Calculated properties

Si₄O₅N₂ in the amorphous state, one Cl2 molecule, at one cell's lowest site, centred 2.72 Å from the nearest atom of the undisturbed glass, closest contact Cl to O 2.82 Å / r²SCAN on r²SCAN+rVV10 geometries (remark: not checked against measurements; a learned potential made the glass; for the intact gas, which may also react with the glass) / gas insertion energy E_ins (w.r.t. the free gas, negative for binding): 0.55 eV
hexagonal tantalum disilicide [P6₂22, No. 180], Mn at an interstitial site / PBEsol on r²SCAN geometries (remark: not checked against measurements) / dissolution energy of Mn, referenced to bulk Mn: 1.97 eV
HfO₂ in the amorphous state, one He atom, at one cell's lowest site, centred 2.31 Å from the nearest atom of the undisturbed glass, closest contact He to O 2.39 Å / rev-vdW-DF2 on r²SCAN+rVV10 geometries (remark: not checked against measurements; a learned potential made the glass) / gas insertion energy E_ins (w.r.t. the free gas, negative for binding): 0.27 eV
interstitial Au in amorphous WN, relaxed from the largest voids, mean over sites / RPBE on r²SCAN geometries (remark: not checked against measurements; a learned potential made the glass; the glass settled further at some sites) / E_sol (ref. bulk Au): 1.33 eV
an extra Cu atom in amorphous TiSi2O6, charge +2, Fermi level at mid-gap, mean over cells' lowest sites / DD-PBE0 on r²SCAN geometries (remark: not checked against measurements; a learned potential made the glass) / solution energy relative to an isolated Cu atom: -2.69 eV
cubic nickel monoaluminide [Pm-3m, No. 221], Ge substitutional on Al / PBEsol on r²SCAN geometries (remark: not checked against measurements) / defect formation energy of dissolved Ge, chemical potentials fixed by bulk Ge and bulk Al: 0.87 eV
Si₄₀O₄₀N₁₈C₁₀H₁₄ model of amorphous SiOCN with 11 at.% hydrogen, one Cl2 molecule, at one cell's lowest site, centred 3.25 Å from the nearest atom of the undisturbed glass, closest contact Cl to H 2.90 Å / rev-vdW-DF2 on r²SCAN+rVV10 geometries (remark: not checked against measurements; the glass is a bond-switching model; for the intact gas, which may also react with the glass) / gas insertion energy E_ins (w.r.t. the free gas, negative for binding): -0.55 eV
a-SiOₓ, x = 1.5, with a single La interstitial, charge +1, Fermi level at mid-gap, mean over cells' lowest sites / r²SCAN (remark: not checked against measurements; the glass is a bond-switching model) / E_sol (ref. bulk La): -0.67 eV / solution energy relative to an isolated La atom: -4.60 eV
hybrid organosilica glass (SiCOH) with CH₂ substituted for one in four bridging oxygens (simulation cell Si₃₂C₁₆O₄₈H₃₂), one CH4 molecule, at one cell's lowest site, centred 2.5 Å from the nearest atom of the undisturbed glass, closest contact H to H 2.32 Å / r²SCAN on r²SCAN+rVV10 geometries (remark: not checked against measurements; the glass is a bond-switching model) / gas insertion energy E_ins (w.r.t. the free gas, negative for binding): -0.05 eV
interstitial Mo in amorphous Zr₂Al₂O₇, charge 0, mean over cells' lowest sites / DD-PBE0 on r²SCAN geometries (remark: not checked against measurements; a learned potential made the glass; an electronic state is unsure) / solution energy relative to an isolated Mo atom: -1.53 eV
interstitial Ru in amorphous LaAlO₃, charge +1, Fermi level at mid-gap, mean over cells' lowest sites / HSE06 on r²SCAN geometries (remark: not checked against measurements; a learned potential made the glass) / solution energy relative to an isolated Ru atom: -3.00 eV
NiSi [Pnma], W on Ni's site / PBEsol on r²SCAN geometries (remark: not checked against measurements) / defect formation energy of dissolved W, chemical potentials fixed by bulk W and bulk Ni: 2.14 eV
a-Si:H (10% H, H₁₂Si₁₀₈ cell), one HF molecule, at one cell's lowest site, centred 2.89 Å from the nearest atom of the undisturbed glass, closest contact H to Si 2.28 Å / rev-vdW-DF2 on r²SCAN+rVV10 geometries (remark: not checked against measurements; a learned potential made the glass; for the intact gas, which may also react with the glass) / gas insertion energy E_ins (w.r.t. the free gas, negative for binding): -0.20 eV
interstitial Zr in amorphous Ti₃₇Al₂₇C₃₆, relaxed from the largest voids, mean over sites / PBEsol on r²SCAN geometries (remark: not checked against measurements; a learned potential made the glass; the glass settled further at some sites) / E_sol (ref. bulk Zr): -0.93 eV
Mo [Im-3m], He trapped at a vacancy, He next to 14 Mo, including the vacancy's formation, He taken from He gas / RPBE on rescaled r²SCAN geometries (remark: not checked against measurements) / dissolution energy neglecting zero-point vibrations: 4.56 eV / energy of solution corrected for zero-point vibrations using r2SCAN frequencies: 4.64 eV
interstitial In in amorphous Al₂O₃, charge +2, Fermi level at mid-gap, mean over cells' lowest sites / HSE06 on r²SCAN geometries (remark: not checked against measurements; a learned potential made the glass) / solution energy relative to an isolated In atom: -0.27 eV
tetragonal iridium oxide [P4₂/mnm, No. 136], Cu substitutional on O, rich limits set by the pure elements or spontaneous vacancies, ignoring other compounds / optB86b-vdW on r²SCAN geometries (remark: not checked against measurements; a structure wasn't relaxed in its final electronic state) / solution energy of Cu under Ir-rich conditions, relative to bulk Cu: 3.49 eV / solution energy of Cu under O-rich conditions, relative to bulk Cu: 4.91 eV
amorphous SiC:H with a hydrogen content of 42 at.% (simulation cell Si₄₀C₄₄H₆₀), one Ne atom, at one cell's lowest site, centred 2.13 Å from the nearest atom of the undisturbed glass, closest contact Ne to H 2.15 Å / rev-vdW-DF2 on r²SCAN+rVV10 geometries (remark: not checked against measurements; the glass is a bond-switching model) / gas insertion energy E_ins (w.r.t. the free gas, negative for binding): 0.06 eV
tetragonal Al₃Ru₂ [I4/mmm, No. 139], V_Al–Cl complex, the lowest of the inequivalent Al sites, Cl next to 4 Ru and 5 Al, including the vacancy's formation, Cl taken from Cl2 gas, removed Al referred to the pure element / r²SCAN (remark: not checked against measurements) / dissolution energy neglecting zero-point vibrations: 2.95 eV / solution energy E_sol including zero-point energy: 2.99 eV
interstitial In in amorphous W₂N, relaxed from the largest voids, mean over sites / RPBE on r²SCAN geometries (remark: not checked against measurements; a learned potential made the glass; the glass settled further at some sites) / E_sol (ref. bulk In): 1.39 eV
RuAl [Pm-3m], interstitial B, most stable site, B next to 2 Al and 4 Ru, B taken from α-rhombohedral B / PBEsol on rescaled r²SCAN geometries (remark: not checked against measurements) / dissolution energy neglecting zero-point vibrations: 0.92 eV
amorphous SiO₂ containing one OH for every six silicon atoms (simulated as Si₃₆O₇₅H₆), one HF molecule, at one cell's lowest site, centred 2.38 Å from the nearest atom of the undisturbed glass, closest contact H to O 1.56 Å / r²SCAN+rVV10 (remark: not checked against measurements; the glass is a bond-switching model) / gas insertion energy E_ins (w.r.t. the free gas, negative for binding): -0.77 eV / zero-point energy correction to the solution energy: 0.08 eV
Zn interstitial in carbon-doped oxide (SiCOH) with CH3:Si = 2:3, charge +1, Fermi level at mid-gap, mean over cells' lowest sites / DD-PBE0 on r²SCAN geometries (remark: not checked against measurements; the glass is a bond-switching model) / solution energy relative to an isolated Zn atom: 0.60 eV
interstitial Na in amorphous Ru₅₀Ta₅₀, relaxed from the largest voids, mean over sites / r²SCAN (remark: not checked against measurements; a learned potential made the glass) / E_sol (ref. bulk Na): 2.75 eV / E_sol at the saddle point of the easiest hop, referenced to bulk Na: 4.40 eV